amorphous InGaZnO4 of low density (4.75 g/cm³), O atom (bonded to 4 Zn; 2.76 Å from the defect) at an O vacancy holding two H (charge +2; as one H on metal and a hydroxyl; the missing O was bonded to 2 In and 1 Zn; nearest metals In at 2.0 Å, Zn at 2.5 Å, Zn at 2.8 Å, Zn at 3.7 Å and Ga at 4.0 Å)
functional: HSE06 on r²SCAN geometries
remark: such values missed their lab check; a learned potential made the glass; includes a lasting rearrangement of the glass
electric quadrupole coupling constant C_Q of the O-17 nucleus: 2.35 MHz

gaseous AsPhCl2⁻, doublet, anion of: dichloro(phenyl)arsine
functional: ωB97X-D3(BJ)
As–C interatomic distance (central atom to ligand): 1.966 Å
As–Cl interatomic distance (central atom to ligand): 2.473 Å
C-As-Cl bond angle: 91 deg
angle Cl-As-Cl: 178 deg

bare Ru(0001), bis(2,4-dimethylpentadienyl)ruthenium adsorbed on a full inhibitor layer of bis(dimethylamino)dimethylsilane (bound by SiMe2(NMe2)2 → SiC6H17N2* + ½ H2; 1.9 per nm²), 1.57 nm² cell
functional: r²SCAN+rVV10
nearest-neighbor distance from the molecule's C to inhibitor H: 2.59 Å
z(Ru, precursor) − z(top heavy atom, undisturbed layer): 1.7 Å
total Bader charge of the adsorbed molecule: 0.00 e

alpha-quartz SiO2 [P3221], interstitial N, net spin 1 μB at charge -2 and 0 μB at charge -3, in a metastable form at charge -2
functional: DFT (r2SCAN)
remark: one charge is never the lowest (negative U); an unsure charge correction
mass-weighted structural difference ΔQ = (Σ m_i ΔR_i²)^½ between charge states -2 and -3: 8.46 amu^½ Å
largest shift in atomic position between the relaxed -2 and -3 charge states: 0.70 Å

AlMe2Cl adsorbed on TiN(111), with a full layer of O in the places of the next N, and H on one O in three, not dissociated, surface concentration 1.08E14 cm-2
functional: r²SCAN+rVV10
remark: not checked against measurements; an idealized termination; counts from the monomer, though the vapour can be largely dimers
binding energy to the surface (negative if bound): -1.97 eV

isolated Mg atom on suspended pristine graphene, adsorbed state, relaxed
functional: r²SCAN+rVV10
remark: this method missed its lab check
vertical distance from the sheet midplane: 3.64 Å

clean AlN(10-10), ordered monolayer of the thiol C18H38S (R-SH → RS* + H*, R = octadecyl, H* on a surface anion), 2-molecule cell, 2.59 molecules/nm²
functional: optB88-vdW on rev-vdW-DF2 geometries
remark: not checked against measurements
ΔE_rxn per molecule (vs uncoated surface + gas, negative if favourable): -5.08 eV

polar orthorhombic (Pca21) HfO2 with Al on 6.25% of the cation sites and F on 3.12% of the anion sites, stress-free, one quasi-random Hf30Al2O62F2 cell, uniform polarization reversal with the polar and spacer layers swapping roles
functional: DFT (PBEsol)
remark: the same calculation in r2SCAN+rVV10 missed its lab check; real films switch at far lower fields
forward intrinsic coercive field (maximum-slope estimate from the switching path): 12.6 MV/cm
homogeneous-switching coercive field from the path's steepest slope, backward: 10.7 MV/cm

the Σ3 (110)/(114)[1-10] asymmetric tilt grain boundary in bcc Nb
functional: RPBE
remark: the same calculation in r2SCAN missed its lab check
GBE (grain boundary energy): 1.023 J m⁻²

AlHMe2 adsorbed on Si(100)-(2×1), with one Cl on each dimer atom, not dissociated, surface concentration 0.85E14 cm-2
functional: r²SCAN+rVV10
remark: at best metastable, as a reacted form is lower in r2SCAN+rVV10
shortest adsorbate–surface Al–Cl distance: 2.53 Å
largest change in d(Al–H) from the free to the adsorbed molecule: 0.044 Å

near-interface V_N, Si3N4 on the polar faces of Al0.25Ga0.75N, 1.2 Å into the amorphous Si3N4 from interface 1, the metal face, (0001), of Al0.25Ga0.75N against Si3N4, at a site bonded to 1 Ga + 2 Si, Fermi level at the VBM of Al0.25Ga0.75N, against N2 molecules
functional: DFT (r2SCAN)
remark: one site in one model; not checked against measurements
ΔH_f (q = +3): 1.00 eV
ΔH_f (q = +2): 1.68 eV
ΔH_f (q = +1): 1.84 eV
ΔH_f (q = 0): 4.17 eV
ΔH_f (q = -1): 6.73 eV

CH3C(CH)NCHC* on Si-terminated CoSi2(111)
functional: rev-vdW-DF2
net atoms-in-molecules (AIM) charge of the adsorbate: -2.10 e
change in work function due to adsorption of one adsorbate per 1.12 nm²: -0.94 eV
ω_max of the adsorbate (harmonic): 3056 cm-1

amorphous In-Ga-Zn oxide (In:Ga:Zn = 3:1:1), Ga atom (bonded to 4 O; 3.84 Å from the defect) at interstitial H (charge -1; as H on metal; nearest metals In at 1.8 Å, In at 2.2 Å, Ga at 2.6 Å, In at 2.8 Å and In at 3.4 Å)
functional: DFT (r2SCAN)
remark: not checked against measurements; a learned potential made the glass; usually not the lowest form at this charge; includes a lasting rearrangement of the glass; without the cell's charged background, about 0.2 eV higher per unit of positive charge; with the core hole its sign may differ
Ga 1s binding energy shift without final-state effects, relative to the Ga average in the defect-free film: 0.36 eV
initial-state Ga 1s core-level binding energy shift relative to the same atom in the defect-free structure: 0.03 eV

pristine NiAl(110), C atom (bonded to 2 Ni and 3 Al of the surface) of reacted CF (split into C (on Al and Ni) and F (on Al)), θ = 1.08 nm⁻²
functional: PBEsol ΔSCF on r²SCAN+rVV10 geometries
remark: not checked against measurements; other products may be lower
ΔE_B(C 1s) relative to C bound to 4 H in CH4(g), with the adsorbate-free work function φ added to the Fermi-referenced E_B: -3.21 eV

Fd-3m Ge_(1−x)As_x with x = 0.781% (3.4×10²⁰ substitutional As atoms per cm³), neutral dopants in a periodic supercell, undoped r2SCAN lattice parameters
functional: DFT (r2SCAN)
remark: not checked against measurements; rough, as the carriers share unlike valleys
theoretical E_g(strained) − E_g(unstrained) for the dopant-induced lattice strain alone: -0.010 eV

amorphous indium gallium zinc oxide with an atomic ratio of In:Ga:Zn = 2:2:1, In atom (bonded to 5 O; to 4 O without the defect; 3.22 Å from the defect) at interstitial H (charge +1; as a hydroxyl; nearest metals Ga at 2.4 Å, In at 2.5 Å, Ga at 2.7 Å, Ga at 2.8 Å and In at 3.2 Å)
functional: DFT (r2SCAN)
remark: such values missed their lab check, which had only other elements; a learned potential made the glass
¹¹⁵In quadrupolar coupling constant C_Q: -287 MHz
quadrupolar asymmetry parameter η_Q: 0.31

an extra Cu atom in densified amorphous SiO2, charge +1, mean over cells
functional: DD-PBE0 on r²SCAN geometries
remark: not checked against measurements; the glass is a bond-switching model
ΔE‡ for 10 Å migration from the lowest-energy site: 0.57 eV

Al-V co-doped m-ZrO2 (P21/c), 9.38 cat% Al and 9.38 cat% V, unstressed, disorder represented by a single Zr26Al3V3O64 quasirandom cell
functional: r²SCAN+rVV10
remark: not checked against measurements
theoretical energy gap (counting any defect levels): 2.41 eV

B impurity at the Σ9 (114)[1-10] symmetric tilt grain boundary in body-centered cubic W, solute concentration at the boundary of 1 atom/0.85 nm²
functional: DFT (PBEsol)
remark: the same calculation in r2SCAN missed its lab check
segregation energy at the most stable site, relative to an interstitial site in bulk W (negative = favorable segregation): -4.15 eV

F_i in a-In-Zn-O (In:Zn = 5:1), fluoride site in the -1 state, F bound to 3 In (2.12, 2.19, 2.35 Å), E_F at the CB edge, vs. ½F2
functional: DFT (r2SCAN)
remark: a learned potential made the glass; not checked against measurements; one site in one model
charged-state formation energy (q = -1): -3.21 eV

polar orthorhombic (Pca21) HfO2 with Al on 12.5% of the cation sites and compensating vacancies on 3.12% of the O sites, (001) film at -2% biaxial strain, one quasi-random Hf28Al4O62 cell, single domain, axis 1 the long one and 3 along the polarization as counted from fluorite
functional: DFT (PBEsol)
remark: not checked against measurements; a more distorted form of the stress-free polar phase is lower
piezoelectric stress coefficient e33: -1.71 C m⁻²
piezoelectric stress coefficient e31: -1.37 C m⁻²
piezoelectric stress coefficient e32: -1.65 C m⁻²
piezoelectric stress coefficient e15: -0.07 C m⁻²
piezoelectric stress coefficient e24: 0.55 C m⁻²

N on Sb's site in free-standing monolayer antimonene (buckled honeycomb)
functional: rev-vdW-DF2
remark: not checked against measurements
E_f(q = 0), N2 gas and solid Sb references: 1.70 eV
formation energy when neutral (with Sb from the monolayer itself and the rest from the elements): 1.90 eV

gas-phase dissociative electron attachment e⁻ + Si(nBu)F2 → SiF2 + nBu⁻
functional: ωB97M-V//ωB97X-D3(BJ)
remark: not checked against measurements
reaction threshold energy from thermochemistry at 0 K: 1.52 eV

0.5 ML O(3-fold hollow)/Mo(110)-(2×1), surface Mo atom (bonded to H, O and 10 Mo, and to N of the adsorbate; 1.1 Å below the adsorbate-free surface's top heavy atom) beside the adsorbed product of the step NH3 → NH2* + H* (NH3 dissociates at a bond to H), θ = 0.89 nm⁻²
functional: RPBE ΔSCF on r²SCAN+rVV10 geometries
remark: the product may have lower forms
Mo 3d5/2 core-electron binding energy (CEBE) from E_F on a scale anchored to one measured line: 228.17 eV
XPS chemical shift of Mo 3d5/2 from the substrate component: 0.28 eV

gaseous RhMe(CO), name: carbonyl(methyl)rhodium
functional: ωB97X-D3(BJ)
Rh Hirshfeld charge: 0.23 e
total Hirshfeld charge of the methyl group: -0.12 e
Hirshfeld charge on the CO ligand: -0.11 e

MoSi2 [I4/mmm], interstitial Cl
functional: DFT (PBEsol)
remark: not checked against measurements; may not be converged with the cell's size
relative formation energy of Cl (most stable site = 0) under extreme Mo-rich conditions, at which a native defect forms at no energy cost: 5.99 eV
relative formation energy of Cl (most stable site = 0) under extreme Si-rich conditions, at which a native defect forms at no energy cost: 5.48 eV
formation energy relative to the most stable Cl site, at the midpoint of the chemical potential range: 4.55 eV

free-standing (101) slab of polar orthorhombic (Pca21) Hf0.5Zr0.5O2 with 8 cation layers, polarization along c, alternating Hf and Zr planes, 3 O per 37 Å² cell on each surface replaced by 2 F each
functional: r²SCAN+rVV10
remark: not checked against measurements
interlayer spacing between cation layers 7 and 8 (numbered from the positively polarized surface): 1.714 Å

anatase TiO2 [I41/amd], Cu on Ti's site, charge 0, spin 3/2, about C2v symmetry, nucleus: O with 2 Ti at 1.88 to 1.96 Å and 1 Cu at 1.96 Å, 1.96 Å from the atom with the most spin, mean of 2 alike
functional: hybrid DFT (HSE06)
remark: a lower, rearranged state exists
l = 1 component of the spin population in the atom's PAW sphere: 0.114 electrons

amorphous indium gallium zinc oxide with an atomic ratio of In:Ga:Zn = 1:1:2, O atom (bonded to 1 In and 3 Zn; 2.64 Å from the defect) at an O vacancy holding two H (charge +2; as one H on metal and a hydroxyl; the missing O was bonded to 2 In and 2 Zn; nearest metals In at 2.0 Å, Zn at 2.5 Å, In at 2.8 Å, Zn at 3.1 Å and Zn at 3.5 Å)
functional: DFT (r2SCAN)
remark: not checked against measurements; a learned potential made the glass; without the cell's charged background, about 0.2 eV higher per unit of positive charge; with the core hole its sign may differ
O 1s binding energy shift without final-state effects, relative to the O average in the defect-free film: 0.55 eV
initial-state O 1s core-level binding energy shift relative to the same atom in the defect-free structure: 0.11 eV

Mo(CH3NCH2)* ⟶ Mo* + CH3NCH2* dissociation on the Si-terminated (110) facet of Mo3Si
functional: rev-vdW-DF2
remark: this method puts whole depositions too far uphill
ΔE_r (each adsorbed species calculated separately): 0.45 eV

hexagonal GaN, point defect Ag(Ga), M_tot = 3 μ_B at q = +1, M_tot = 2 μ_B at q = 0
functional: DD-r²SCAN
ε(0/1+) − E_v: 0.93 eV
donor ionization energy (0/1+): 2.76 eV

hydroxylated monoclinic ZrO2(-111), with 4.5 bridging OH per nm², C atom (in C4H10O3P; bonded to 3 H and C) of reacted BuPO3H2 (split into C4H10O3P (on Zr) and H (on O)), coverage 0.75 per nm²
functional: r²SCAN ΔSCF on r²SCAN+rVV10 geometries
remark: not checked against measurements; other products may be lower
core-level C 1s binding-energy shift (relative to C bonded to 3 H and C in gaseous BuPO3H2): -0.93 eV
initial-state part of the C 1s shift (relative to C bonded to 3 H and C in gaseous BuPO3H2): -0.06 eV
final-state (screening) part of the C 1s shift (relative to C bonded to 3 H and C in gaseous BuPO3H2): -0.87 eV